First-principles data

With hybrid DFT (HSE06), we obtain for the N_O–La_Hf complex in monoclinic hafnium dioxide (space group P2_1/c, #14) (charge -1, spin 1/2, on the O site with 4 Hf at a mean 2.20 Å, about C1 symmetry, nucleus: Hf with 6 O at 2.05 to 2.24 Å and 1 N at 2.24 Å, 2.24 Å from the atom with the most spin) (remark: this charge is never the stable one) a net unpaired spin inside the atomic Voronoi polyhedron of -0.005 electrons, a PAW-sphere p spin population of the atom of -0.001 electrons and an atomic d spin population ρ_d (PAW sphere) of -0.006 electrons. With DFT (r2SCAN), we obtain for F on O's site in amorphous Ga-Zn oxide (Ga:Zn = 2:1) (at an O site originally bonded to Ga at 1.83 Å, Ga at 1.84 Å, Zn at 2.02 Å) (remark: a learned potential made the glass; not checked against measurements; one site in one model) a trap depth E_c − E_t (-/+) of -0.74 eV.